Simulation summary

1. monoclinic ordered SrZn1.5Cd0.5O3 (space group #5): HISS+SOC mean atomic volume 13 Å³ per atom
2. rhombohedral LaRb3Br6 (space group #148): DFT (r2SCAN) mean atomic volume 44 Å³ per atom
3. Ga2AsSb (space group P3m1), +1.2% uniaxial strain along [11-20]: DFT (r2SCAN) mean atomic volume 26 Å³ per atom
4. monoclinic ordered In0.75Al0.25Sb0.25As0.75 (space group #8): hybrid DFT (HSE06) mean atomic volume 28 Å³ per atom